With SevenNet-0 (machine-learned potential), we obtain for HfPtNiCu (Pmmm) a shear modulus (Hill average) of 52.13 GPa, a Young's modulus (Hill average) of 141.5 GPa, a Poisson's ratio (Hill average) of 0.357, a longitudinal speed of sound in a polycrystal of 4.117 km/s, a transverse speed of sound in a polycrystal of 1.939 km/s and an elastic Debye temperature of 264.4 K.
With GFN1-xTB (tight binding), we obtain for Al8As7Sb (P-4m2) a shear modulus (Hill average) of 26.17 GPa, a Young's modulus (Hill average) of 69.57 GPa, an elastic constant C11 of 110.1 GPa, an elastic constant C12 of 37.44 GPa, an elastic constant C13 of 57.07 GPa and an elastic constant C33 of 88.11 GPa.
Calculations on MgAgCl3 (R-3) with PBEsol yield a shear modulus (Hill average) of 7.24 GPa, a Young's modulus (Hill average) of 20.59 GPa, an elastic constant C11 of 68.59 GPa, an elastic constant C12 of 41.24 GPa and an elastic constant C13 of 34.08 GPa.
With MACE-MPA-0 (machine-learned potential), we obtain for CuSnTe2 (R-3m) a shear modulus (Hill average) of 7.68 GPa, a Young's modulus (Hill average) of 21.87 GPa, an elastic constant C11 of 56.90 GPa, an elastic constant C12 of 43.60 GPa, an elastic constant C13 of 38.01 GPa and an elastic constant C33 of 77.21 GPa.
With SevenNet-l3i5 (machine-learned potential), we obtain for InAl4P3As2 (Imm2) a shear modulus (Hill average) of 34.98 GPa, a Young's modulus (Hill average) of 90.15 GPa, a Poisson's ratio (Hill average) of 0.289, a Vickers hardness (empirical estimate) of 5.282 GPa, a longitudinal speed of sound in a polycrystal of 5.912 km/s and a transverse speed of sound in a polycrystal of 3.223 km/s.
With SevenNet-0 (machine-learned potential), we obtain for SrMgAl3 (I-4m2) a shear modulus (Hill average) of 15.17 GPa, a Young's modulus (Hill average) of 40.63 GPa, an elastic constant C11 of 59.06 GPa, an elastic constant C12 of 26.70 GPa, an elastic constant C13 of 36.31 GPa and an elastic constant C33 of 65.63 GPa.
With PBEsol, we obtain for BaRuF6 (R-3m) a shear modulus (Hill average) of 18.31 GPa, a Young's modulus (Hill average) of 49.46 GPa, an elastic constant C11 of 82.25 GPa, an elastic constant C12 of 44.08 GPa, an elastic constant C13 of 34.51 GPa and an elastic constant C33 of 106.0 GPa.
Calculations on Sb4BNAs4 (I-4) with MACE-MPA-0 (machine-learned potential) yield a shear modulus (Hill average) of 3.21 GPa, a Young's modulus (Hill average) of 9.29 GPa, an elastic constant C11 of 34.64 GPa, an elastic constant C12 of 21.19 GPa, an elastic constant C13 of 32.67 GPa and an elastic constant C33 of 62.66 GPa.
With rev-vdW-DF2, we obtain for LiNbOsPb (F-43m) a shear modulus (Hill average) of 50.83 GPa, a Young's modulus (Hill average) of 137.2 GPa, an elastic constant C11 of 205.7 GPa, an elastic constant C12 of 124.7 GPa and an elastic constant C44 of 59.15 GPa.
With MACE-MPA-0 (machine-learned potential), we obtain for Pt5SiP (P4/mmm) a shear modulus (Hill average) of 48.01 GPa, a Young's modulus (Hill average) of 134.7 GPa, an elastic constant C11 of 277.8 GPa, an elastic constant C12 of 224.0 GPa, an elastic constant C13 of 182.3 GPa and an elastic constant C33 of 339.4 GPa.
Calculations on Ag9Pt (P4/mmm) with PET-OMat-S (machine-learned potential) yield a shear modulus (Hill average) of 25.71 GPa, a Young's modulus (Hill average) of 70.86 GPa, an elastic constant C11 of 144.1 GPa, an elastic constant C12 of 60.79 GPa, an elastic constant C13 of 87.45 GPa and an elastic constant C33 of 111.9 GPa.
With PET-MAD-S 1.6 (machine-learned potential), we obtain for Al6PAs2Sb3 (P3m1) a shear modulus (Hill average) of 33.10 GPa, a Young's modulus (Hill average) of 83.73 GPa, an elastic constant C11 of 106.2 GPa, an elastic constant C12 of 36.89 GPa, an elastic constant C13 of 31.45 GPa and an elastic constant C33 of 122.8 GPa.
Calculations on IrPtGe4 (P4/mmm) with MACE-MPA-0 (machine-learned potential) yield a shear modulus (Hill average) of 27.00 GPa, a Young's modulus (Hill average) of 75.89 GPa, an elastic constant C11 of 166.4 GPa, an elastic constant C12 of 114.2 GPa, an elastic constant C13 of 117.3 GPa and an elastic constant C33 of 168.5 GPa.
With PET-OMat-S (machine-learned potential), we obtain for BaCaZn2In2 (P-3m1) a shear modulus (Hill average) of 19.45 GPa, a Young's modulus (Hill average) of 48.81 GPa, an elastic constant C11 of 75.96 GPa, an elastic constant C12 of 25.35 GPa, an elastic constant C13 of 13.81 GPa and an elastic constant C33 of 49.99 GPa.
With PET-MAD-S 1.6 (machine-learned potential), we obtain for SrGaAlS4 (P4/nbm) a shear modulus (Hill average) of 23.79 GPa, a Young's modulus (Hill average) of 59.44 GPa, an elastic constant C11 of 61.37 GPa, an elastic constant C12 of 23.14 GPa, an elastic constant C13 of 19.56 GPa and an elastic constant C33 of 120.4 GPa.
Calculations on CdGa4Bi4Se (R3m) with PET-OMat-S+D3(BJ) (machine-learned potential) yield a shear modulus (Hill average) of 18.42 GPa, a Young's modulus (Hill average) of 48.01 GPa, an elastic constant C11 of 69.51 GPa, an elastic constant C12 of 27.93 GPa, an elastic constant C13 of 23.87 GPa and an elastic constant C33 of 75.76 GPa.
Calculations on CdAlGaSe2Te2 (C2) with MACE-MPA-0 (machine-learned potential) yield a shear modulus (Hill average) of 17.37 GPa, a Young's modulus (Hill average) of 44.22 GPa, a Poisson's ratio (Hill average) of 0.273, a longitudinal speed of sound in a polycrystal of 3.388 km/s, a transverse speed of sound in a polycrystal of 1.893 km/s and an elastic Debye temperature of 200.9 K.
With PET-OMat-S (machine-learned potential), we obtain for Ti2TaMoSi4 (Pmm2) a shear modulus (Hill average) of 51.25 GPa, a Young's modulus (Hill average) of 138.4 GPa, a Poisson's ratio (Hill average) of 0.350, a longitudinal speed of sound in a polycrystal of 5.803 km/s, a transverse speed of sound in a polycrystal of 2.787 km/s and an elastic Debye temperature of 376.1 K.
With PET-OMat-S (machine-learned potential), we obtain for In5PAsSb3 (R3m) a shear modulus (Hill average) of 20.36 GPa, a Young's modulus (Hill average) of 52.54 GPa, an elastic constant C11 of 72.88 GPa, an elastic constant C12 of 28.83 GPa, an elastic constant C13 of 22.50 GPa and an elastic constant C33 of 82.48 GPa.
With SG4, we obtain for Cd3HgSSe3 (Amm2) a shear modulus (Hill average) of 14.81 GPa, a Young's modulus (Hill average) of 40.67 GPa, a Poisson's ratio (Hill average) of 0.373, a longitudinal speed of sound in a polycrystal of 3.468 km/s, a transverse speed of sound in a polycrystal of 1.561 km/s and an elastic Debye temperature of 173.5 K.
With PET-OMat-S (machine-learned potential), we obtain for MgCuSe2 (Cm) a shear modulus (Hill average) of 8.25 GPa, a Young's modulus (Hill average) of 23.54 GPa, a Poisson's ratio (Hill average) of 0.427, a longitudinal speed of sound in a polycrystal of 3.877 km/s, a transverse speed of sound in a polycrystal of 1.387 km/s and an elastic Debye temperature of 163.1 K.
With PET-OMAD-S (machine-learned potential), we obtain for Ti3Zn (Pm-3n) a shear modulus (Hill average) of 59.38 GPa, a Young's modulus (Hill average) of 151.8 GPa, an elastic constant C11 of 205.5 GPa, an elastic constant C12 of 68.07 GPa, an elastic constant C44 of 53.86 GPa and a Poisson's ratio (Hill average) of 0.278.
Calculations on Y4ZrTiZn6 (C2/m) with SevenNet-l3i5 (machine-learned potential) yield a shear modulus (Hill average) of 26.42 GPa, a Young's modulus (Hill average) of 70.61 GPa, a Poisson's ratio (Hill average) of 0.336, a longitudinal speed of sound in a polycrystal of 4.277 km/s, a transverse speed of sound in a polycrystal of 2.123 km/s and an elastic Debye temperature of 257.4 K.
Calculations on In3GaAlP5 (R3m) with PET-OMAD-S (machine-learned potential) yield a shear modulus (Hill average) of 33.96 GPa, a Young's modulus (Hill average) of 87.74 GPa, an elastic constant C11 of 120.3 GPa, an elastic constant C12 of 46.62 GPa, an elastic constant C13 of 40.55 GPa and an elastic constant C33 of 136.4 GPa.